DFT results

Formula & Case & Method & Remark & Result \\
\hline
RuO(acac)(ads) → RuO(ads) + acac(ads) on Ru(0001) & acac: acetylacetonate & optB88-vdW//rev-vdW-DF2 & the same calculation in rev-vdW-DF2 missed its lab check; close to its periodic image, so may depend on the cell's size; the barrier may be too low, as DFT didn't follow the whole path & activation energy from the adsorbed reactant 0.77 eV \\
amorphous InGaZnO$_{4}$ & O atom (of a hydroxyl; neighbours Ga at 1.89 Å (which has 4 O), Zn at 2.01 Å (5 O); H at 0.971 Å; 0.97 Å from the defect) at interstitial H (charge +1; as a hydroxyl; nearest metals Zn at 2.2 Å, Ga at 2.4 Å, In at 2.7 Å, Ga at 2.8 Å and In at 2.9 Å), broadened by 1 eV, energy scale aligned to the experimental peak of ZnO & r²SCAN with a full core hole & not checked against measurements; a learned potential made the glass & O K-edge σ$_{abs}$ at peak 1 of 3 1.32 Mb; O K-edge XAS peak cross-section (peak 2 of 3) 0.95 Mb; maximum cross-section of the 3rd of 3 peaks in the O K-edge absorption spectrum 0.42 Mb \\